## homogeneous gas reaction in which BCl(CH2CH3)2 and Zn(C2H5)2 swap ligands to yield B(CH2CH3)3 and Zn(C2H5)Cl
PBE0-D3(BJ)//ωB97X-D3(BJ) results
remark: not checked against measurements
activation enthalpy at 298 K (from separated reactants, singlet path): 0.8 kJ/mol

## the gas-phase ligand exchange InHF2 + SiH4 → InH2F + SiH3F
PBE0-D3(BJ)//ωB97X-D3(BJ) results
remark: not checked against measurements
activation enthalpy at 298 K (from separated reactants, singlet path): -2.5 kJ/mol

## gas-phase protolytic ligand exchange between Al(CH3)2Cl and HN(CH3)2 forming Al(N(CH3)2)(CH3)Cl and CH4
ωB97M-V//ωB97X-D3(BJ) results
remark: this method missed its lab check on activation energies
activation enthalpy at 298 K (from separated reactants, singlet path): 9.6 kJ/mol

## the gas-phase ligand exchange SiH3F + BH3 → SiH4 + BH2F
PBE0-D3(BJ)//ωB97X-D3(BJ) results
remark: not checked against measurements
activation enthalpy at 298 K (from separated reactants, singlet path): 31.7 kJ/mol

## homogeneous gas reaction in which WH(O)2Cl and SiH4 swap ligands to yield WH2(O)2 and SiH3Cl
PW6B95-D3(BJ)//ωB97X-D3(BJ) results
remark: not checked against measurements
activation enthalpy at 298 K (from separated reactants, singlet path): 93.1 kJ/mol

## the gas-phase oxidative addition RhCl3 + Cl2 → RhCl5
PW6B95-D3(BJ)//ωB97X-D3(BJ) results
remark: the same calculation in ωB97M-V missed its lab check on activation energies; a ground state's spin is unsure; part of the path wasn't followed, so the barrier may be higher
activation enthalpy at 298 K (from separated reactants, triplet path): 14.7 kJ/mol

## gas-phase oxidative addition Ru(cymene) + HBr → RuH(cymene)Br, cymene: p-cymene
PW6B95-D3(BJ)//ωB97X-D3(BJ) (ωB97X-V for some structures) results
remark: the same calculation in ωB97M-V missed its lab check on activation energies; spin-contaminated
activation enthalpy at 298 K (from separated reactants, singlet path): -21.7 kJ/mol

## gas-phase reaction CH2CCHNH2 → CHCCHNH + H2
ωB97M-V//PBE0-D3(BJ) results
remark: this method missed its lab check on main-group barriers
activation enthalpy at 298 K (one step): 303.9 kJ/mol